DFT results

Ba3TiSn2O9 (P-3m1), Ga substituting for Sn, 1 in 4 | DFT (PBEsol) | substitution energy 1.43 eV
Sc3InGaN5 (R3m), Cd substituting for In, 1 in 4 | r2SCAN+D3(BJ)-ATM+SOC (remark: doubtful: it includes the strain energy of another functional's geometry) | substitution energy 1.84 eV
Al₃Au₂Y₃ (P31m), palladium at the gold position, 1 in 6 | HSE06 hybrid DFT (remark: doubtful: it includes the strain energy of another functional's geometry) | substitution energy -0.49 eV
MgAg2Zn (Fm-3m), Ca substituting for Mg, 1 in 8 | r2SCAN meta-GGA | substitution energy 0.18 eV
NiAu3 (P4/mmm), Cu substituting for Au (next to 12 Au), 1 in 24 | HSE06 hybrid DFT | substitution energy -0.11 eV
Ti3NiS6 (P-31c), Sn substituting for Ni, 1 in 4 | DFT (PBEsol) | substitution energy 0.34 eV
Ba₄CuPdZn₂ (P6̄m2), magnesium at the zinc position (next to 3 Pd), 1 in 8 | r2SCAN+rVV10 | substitution energy 0.48 eV
Al₄CoIrNi₂ (R3̄m), ruthenium at the iridium position, 1 in 4 | DFT-LDA (remark: doubtful: it includes the strain energy of another functional's geometry) | substitution energy 0.52 eV